gaseous GaMe3(OMe2), name: (dimethyl ether)trimethylgallium; binary-encounter-Bethe (BEB) theory on G0W0 levels//ωB97X-D3(BJ) (remark: this method missed its lab check); peak total electron-impact ionization cross section 21.3 Å²
ZB InAs, Co_{In} defect, defect charge -1, spin moment 3 μ_B, concentration 1·10²⁰ cm⁻³, neglecting scattering by free electrons and holes; PBEsol (partly with r²SCAN force constants) + T-matrix and Boltzmann transport (remark: the same calculation in r2SCAN missed its lab check on dopants that give free carriers; the defect's scattering is probably a little low; leaves out scattering by the defect's spin or reorientation; the host's gap nearly or wholly closes in this functional); lattice thermal conductivity at 300 K (free paths limited by boundaries to 20 nm) 2.70 W/(m K); lattice thermal conductivity at 300 K (free paths limited by boundaries to 100 nm) 5.39 W/(m K); lattice thermal conductivity at 300 K (free paths limited by boundaries to 1000 nm) 10.3 W/(m K)
interstitial-type O defect near the boundary of non-crystalline SiO2 on non-crystalline InGaZnO4, interface 1, 4.7 Å into a-InGaZnO4, bonds to 1 Ga + 1 In + 1 O (q = +2) and to 2 Ga + 2 In (q = -2); HISS (remark: one site in one model; shallow levels aren't counted; includes a wider rearrangement of the stack; the defect moves or rebonds away from this site; its depth differs with its charge); stable charge with the Fermi level at the VBM of amorphous InGaZnO4 2 e; stable charge with the Fermi level at the CBM of amorphous InGaZnO4 -2 e
reaction Rh(acac)(cod)* → Rh(cyclo[CCH2CH2CHCHCH2CH2CH])(acac)* + H* on Rh(211) precovered with 7.9 NH per nm², 1.78 nm² cell, acac: acetylacetonate, cod: 1,5-cyclooctadiene; harmonic transition-state theory on r²SCAN+rVV10//rev-vdW-DF2 (remark: the same calculation in rev-vdW-DF2 missed its lab check on clean surfaces' barriers; the surface itself rearranges; the layer rearranges into a higher form than its reference, and a lower one may exist; any barrier to entering the layer is left out; the slab's lower magnetic state isn't used; may be too fast, as any rise to the separated fragments isn't counted); log10 of the reaction probability per collision from the gas (300 °C, if the layer doesn't block it) -0.3
amorphous In-Ga-Zn-O (In:Ga:Zn = 4:1:1), Ga atom (bonded to 4 O; 2.61 Å from the defect) at an O vacancy (charge +2; the missing O was bonded to 2 In and 1 Ga; nearest metals In at 2.3 Å, Ga at 2.6 Å, In at 2.8 Å, Zn at 3.0 Å and In at 3.8 Å); HSE06 on r²SCAN geometries (remark: such values missed their lab check; a learned potential made the glass); quadrupole coupling C_Q of ⁷¹Ga 28.1 MHz
Ir (space group Fm-3m), cleavage through a sheet of interstitial H in the (100) plane, 13.54 H per nm² or 1 per primitive cell of the plane, neutral cell, cut between atomic planes 1.92 Å apart; DFT (r2SCAN); traction (at a rigid opening of 0.25 Å) 18.5 GPa; traction (at a rigid opening of 0.45 Å) 21.6 GPa; traction (at a rigid opening of 0.65 Å) 19.1 GPa; traction (at a rigid opening of 0.9 Å) 14.0 GPa; traction (at a rigid opening of 1.4 Å) 6.03 GPa; traction (at a rigid opening of 2.2 Å) 2.03 GPa
α-cristobalite SiO2(101) surface with 4.9 single silanol groups/nm², reaction O-AlMe2* + H2 → O-AlHMe* + CH4 (co-reactant's ligand exchange; following O-H* + AlMe3 → O-AlMe2* + CH4; the grafted Al is bonded to one O and one OH of the surface), slab area 1.63 nm² per cell; HSE06-D3(BJ)//r²SCAN+rVV10 (remark: not checked against measurements); adsorption energy before reaction (negative if bound) -0.07 eV; reaction energy (from the separated reactants to the separated products) -0.24 eV; reaction energy (from the separated reactants to the separated products, at the best site found) -0.36 eV; reaction energy (from the separated reactants to the adsorbed products, before desorption) 0.24 eV
monolayer HfSe2 on a polar monolayer of α-In2Se3-type Al2Se3, 1×1 on 1×1 cells, the polar layer strained to fit, the polar layer's dipole towards HfSe2, which lies on its fourfold side; HSE06 on r²SCAN+rVV10 geometries (remark: not checked against measurements); valence band maximum relative to the vacuum above (at 0.24 of the way from Γ to M) -5.199 eV; share of the valence band maximum on layer 1 from the bottom 100 %; share of the valence band maximum on layer 2 from the bottom 0.00 %; conduction band minimum relative to the vacuum above (at M) -4.823 eV; share of the conduction band minimum on layer 1 from the bottom 0.00 %; share of the conduction band minimum on layer 2 from the bottom 100 %
the reaction SiH4* + I* → SiH3* + HI* on Si-terminated NbSi2(10-12) precovered with 5.2 I per nm², 1.53 nm² cell; rev-vdW-DF2 (remark: not checked against measurements; the layer rearranges into a higher form than its reference, and a lower one may exist; an adsorbed state may be short-lived); reaction energy (each species adsorbed separately) 0.55 eV
a shorted capacitor of wurtzite Al0.67Sc0.33N (0001) on Pt(111) and under Zr-ended ZrN(111), 8 cation planes thick, ordered alloy with zigzag chains of the rarer cation, fcc Pt and rock-salt ZrN strained to fit the film, abrupt single-domain model, polarized away from the top interface; PBEsol with a finer k-mesh on r²SCAN+rVV10 geometries (remark: the same calculation in HSE06 missed its lab check); electron barrier (interface that the polarization points away from) 0.75 eV; electron barrier (interface that the polarization points toward) 1.92 eV; hole barrier (interface that the polarization points away from) 2.15 eV; hole barrier (interface that the polarization points toward) 0.98 eV
elementary step SiH3Cl* → SiH2Cl* + H* on CoSi2(111) (Si termination) with 1,4-diisopropyl-1,4-diazabutadiene pre-adsorbed at 0.7 per nm², 1.49 nm² cell, iPr-dad: 1,4-diisopropyl-1,4-diazabutadiene; optB88-vdW//rev-vdW-DF2 (remark: the same calculation in rev-vdW-DF2 missed its lab check on clean surfaces' barriers; the saddle is mainly another motion than the bond's breaking; the clean surface's cell may differ in width; DFT didn't follow the whole path; the clean surface's value is doubtful); energy of the transition state less that on the clean surface, both relative to the gas -0.10 eV
cubic Y2O3 (space group Ia-3), Zr_{Y}–O_{i}, charge -1, C1 symmetry, local vibrational mode: the 3rd highest of 3, mostly of atoms other than the defect's O; DFT (r2SCAN) (remark: its lab check passed, but had no case like this; may lie within the host's longitudinal optical band); harmonic wavenumber 628 cm-1
a shorted capacitor of tetragonal (P4mm) PbZr0.5Ti0.5O3 (001) between O-ended IrO2(101) electrodes, 11 cation planes thick, ending in (Zr,Ti)O2, ordered alloy, rutile IrO2 strained to fit the film, abrupt single-domain model; TASK on r²SCAN+rVV10 geometries (remark: not checked against measurements; the electrode is strained by up to 5.9%; an electrode reconstructed); out-of-plane electric field in the film (negative if it opposes the polarization) -6.2 MV/cm
amorphous In-Ga oxide (In:Ga = 1:1), In atom (bonded to 5 O; to 6 O without the defect; 1.93 Å from the defect) at an O vacancy with one H 2.6 Å away (charge -1; as H on metal; the missing O was bonded to 2 In and 1 Ga; the metals nearest to the vacant site are Ga at 1.6 Å, In at 1.9 Å, In at 2.0 Å, Ga at 3.6 Å and In at 3.7 Å); DFT (r2SCAN) (remark: such values missed their lab check, which had only other elements; a learned potential made the glass; metals trap two of the electrons, and in HSE06 such forms are almost never as stable as charge +1); quadrupole coupling C_Q of ¹¹⁵In -106 MHz; field-gradient asymmetry η 0.49
wurtzite AlN (space group P63mc), B on Al's site next to Li on Al's site, charge -1, spin 1/2, about C1 symmetry, nucleus: Al with 4 N at 1.87 to 1.95 Å, 1.95 Å from the atom with the most spin; hybrid DFT (HSE06) (remark: the isotropic part lacks core polarization); isotropic ²⁷Al hyperfine coupling a -26.1 MHz; axial ²⁷Al hyperfine coupling b (A∥ = a + 2b) 0.82 MHz
β-Si3N4(0001) with 6.0 NH2 and 6.0 NH per nm², band of the symmetric N-H stretch of weakly hydrogen-bonded NH2 bonded to Hf and Si (2 modes per cell) at the reacting site after the step N-H* + N-HfCl3* → (N)2HfCl2* + HCl (earlier: HfCl4 binds at N-H and loses Cl as HCl), 1.5 nm² cell; DFT (PBEsol) (remark: not checked against measurements; another conformer than in r2SCAN+rVV10; the product may have lower forms); infrared intensity (per cell, field normal to the surface) 17 km/mol